DFT results

With EV93, we obtain for the (100) surface of SrCaAg (space group I4mm) (7.6 Å film) (remark: doubtful: the cells may differ in a second way, such as a distortion that only some of them made, so their differences needn't come from the stated change) a density of states within about 0.2 eV of the Fermi level of 0.839 states/eV per atom.

With r2SCAN, we obtain for a (10-10) slab of Sc<sub>2</sub>Co<sub>3</sub>Al (≈9-Å-thick layer with the outermost Co substituted by Fe, indices in the ordered crystal's lattice basis) a density of states within about 0.2 eV of the Fermi level of 0.741 states/eV per atom, a spin polarisation near the Fermi level of -23.56 % and a largest spin moment on one atom of 2.803 μB.

With PBEsol, we obtain for Sr<sub>2</sub>Ca<sub>2</sub>Zn<sub>3</sub> (space group R-3m) a density of states within about 0.2 eV of the Fermi level of 0.750 states/eV per atom.

Calculations on a (111) film of VRu3 (about 9 Å thick) with HSE06 yield a density of states within about 0.2 eV of the Fermi level of 0.706 states/eV per atom.

Calculations on Fe<sub>2</sub>Co (space group P-3m1) with r2SCAN yield a density of states within about 0.2 eV of the Fermi level of 0.344 states/eV per atom, a spin polarisation near the Fermi level of -24.82 % and a largest spin moment on one atom of 2.946 μB.

Calculations on a (10-10) slab of TaMoAs<sub>2</sub> (space group P-3m1) (11.5 Å thick layer) with MS-PBEl yield a density of states within about 0.2 eV of the Fermi level of 0.514 states/eV per atom.

With r2SCAN+D3(BJ), we obtain for a (10-10) slab of Zr<sub>8</sub>NO<sub>2</sub> (space group P-3m1) (11.7 Å thick layer) a density of states within about 0.2 eV of the Fermi level of 0.873 states/eV per atom.

Calculations on the (001) surface of CaPtSi (space group P213) (12.6 Å film) with r2SCAN+SOC yield a density of states within about 0.2 eV of the Fermi level of 0.454 states/eV per atom.

Calculations on a (100) slab of Ti<sub>2</sub>NbGe<sub>2</sub> (space group P4/mbm) (13.6 Å thick layer) with LDA yield a density of states within about 0.2 eV of the Fermi level of 0.817 states/eV per atom.

With PBEsol, we obtain for the (10-10) surface of MgPd3Cu2 (space group P-3m1) (11.1 Å film) a density of states within about 0.2 eV of the Fermi level of 0.279 states/eV per atom.

With SG4, we obtain for a (11-20) slab of Be<sub>6</sub>NiZn (space group R-3m) (9.2 Å thick layer) a density of states within about 0.2 eV of the Fermi level of 0.286 states/eV per atom.

With PBEsol, we obtain for a (0001) slab of Pt<sub>3</sub>Au<sub>2</sub> (~12 Å slab cut parallel to {111} of the cubic parent structure, with Cu occupying the outermost Pt sites) a density of states within about 0.2 eV of the Fermi level of 0.366 states/eV per atom.

With r2SCAN, we obtain for a (10-10) slab of La<sub>3</sub>RhPt<sub>2</sub>In<sub>3</sub> (space group P-62m) (13.3 Å thick layer) a density of states within about 0.2 eV of the Fermi level of 0.652 states/eV per atom.

Calculations on a (010) slab of Y<sub>6</sub>Sb<sub>5</sub>Se (space group C2/m) (6.4 Å thick layer) with PBEsol yield a density of states within about 0.2 eV of the Fermi level of 0.559 states/eV per atom.

Calculations on the (110) surface of Au8Ge (space group I4/mmm) (12.3 Å film) with PBEsol yield a density of states within about 0.2 eV of the Fermi level of 0.317 states/eV per atom.

With PBEsol, we obtain for the (100) surface of Pt4Ni3Ga (space group I4/mmm) (3.8 Å film) a density of states within about 0.2 eV of the Fermi level of 1.312 states/eV per atom, a spin polarisation near the Fermi level of -58.09 % and a largest spin moment on one atom of 0.845 μB.

With HSE03, we obtain for a (112̄0)-oriented AgAl₂PtTi₂ surface (space group P6̄m2, hexagonal) (6.6 Å thick) a density of states within about 0.2 eV of the Fermi level of 0.763 states/eV per atom.

With r2SCAN, we obtain for a (11-20) slab of CoPdNi<sub>4</sub> (space group P3m1) (5.1 Å thick layer) a density of states within about 0.2 eV of the Fermi level of 0.907 states/eV per atom, a spin polarisation near the Fermi level of -62.02 % and a largest spin moment on one atom of 2.045 μB.

Calculations on SmTiGe (space group I4/mmm) with HSE06 yield a density of states within about 0.2 eV of the Fermi level of 0.373 states/eV per atom, a spin polarisation near the Fermi level of 45.75 % and a largest spin moment on one atom of 5.404 μB.

With r2SCAN, we obtain for a (10-10) slab of Pd<sub>6</sub>InBi<sub>2</sub> (≈13-Å-thick layer with the outermost Pd substituted by Zn, indices in the ordered crystal's lattice basis) a density of states within about 0.2 eV of the Fermi level of 0.350 states/eV per atom.

With r2SCAN, we obtain for a (10-10) slab of MnCu<sub>4</sub>In (space group P6<sub>3</sub>mc) (4.2 Å thick layer) a density of states within about 0.2 eV of the Fermi level of 0.492 states/eV per atom and a spin polarisation near the Fermi level of -16.02 %.

With HSE06, we obtain for a (010) slab of Ca<sub>2</sub>Ni<sub>2</sub>Ge (space group C2/c) (11.0 Å thick layer) a density of states within about 0.2 eV of the Fermi level of 0.422 states/eV per atom.

Calculations on the (100) surface of Zr2ZnAl (space group I4/mmm) (6.4 Å film) with PBEsol yield a density of states within about 0.2 eV of the Fermi level of 1.056 states/eV per atom.

Calculations on γ-MoNi<sub>3</sub> with OFR2 yield a density of states within about 0.2 eV of the Fermi level of 0.785 states/eV per atom.

With MVS, we obtain for a (110) slab of TiPdNiGa (space group F-43m) (6.4 Å thick layer) a density of states within about 0.2 eV of the Fermi level of 0.627 states/eV per atom.

With EV93, we obtain for a (100) slab of Sc<sub>2</sub>FeAl<sub>4</sub>Ge<sub>2</sub> (space group I4/mmm) (8.0 Å thick layer) (remark: doubtful) a density of states within about 0.2 eV of the Fermi level of 0.525 states/eV per atom, a spin polarisation near the Fermi level of -7.40 % and a largest spin moment on one atom of 2.084 μB.

Calculations on a (11-20) slab of Ni<sub>3</sub>AuSn<sub>6</sub> (space group R-3m) (4.3 Å thick layer) with r2SCAN+rVV10 (remark: doubtful) yield a density of states within about 0.2 eV of the Fermi level of 0.510 states/eV per atom.

Calculations on the (100) surface of ScGeTe (space group P4/nmm) (5.7 Å film) with AM05 (remark: doubtful) yield a density of states within about 0.2 eV of the Fermi level of 0.641 states/eV per atom.

Calculations on Fe<sub>3</sub>Co<sub>3</sub>Pt<sub>2</sub>Ni<sub>2</sub> (space group P4mm) with PBEsol yield a density of states within about 0.2 eV of the Fermi level of 0.938 states/eV per atom, a spin polarisation near the Fermi level of -52.16 %, a shear modulus (Hill average) of 79.25 GPa, a Young's modulus (Hill average) of 213.6 GPa, an elastic constant C11 of 298.9 GPa and an elastic constant C12 of 184.6 GPa.

With r2SCAN, we obtain for Ba<sub>2</sub>Sr<sub>2</sub>Ca<sub>3</sub> (space group P-1) a density of states within about 0.2 eV of the Fermi level of 1.251 states/eV per atom.

Calculations on a (100) slab of tetragonal perovskite SrNbO<sub>3</sub> (space group I4/mcm) (11.3 Å thick layer) with r2SCAN yield a density of states within about 0.2 eV of the Fermi level of 0.358 states/eV per atom.

With HSEsol, we obtain for a (010) slab of PtPd<sub>5</sub>Cu<sub>6</sub> (space group Cmmm) (18.9 Å thick layer) (remark: doubtful) a density of states within about 0.2 eV of the Fermi level of 0.352 states/eV per atom.